First-principles data

Zn3As2O8 (C2/c)
functional: r2SCAN shifted to the HSE06 gap
onset of direct absorption at 1 per μm: 4.73 eV
calculated onset above band gap: 0.23 eV
onset of direct absorption at 10 per μm: 5.54 eV
direct absorption at 589 nm: 0.00 per μm
efficiency of an ideal solar cell 0.5 μm thick by direct absorption: 0.0 %